Computed values

- intermetallic Co4Pt [#87], ↑↑ spin arrangement: PBEsol+SOC net spin moment 1.36 μB/atom
- Y3GeC [Pm-3m]: LDA electronic DOS in a window of about ±0.2 eV centered on the Fermi energy 0.433 states/eV per atom
- AlInPSb [#156]: SevenNet-0 (machine-learned potential) bulk modulus B 50 GPa
- AsSeO [#139]: PBEsol (remark: without LO-TO splitting) highest Γ-point phonon frequency 397 cm⁻¹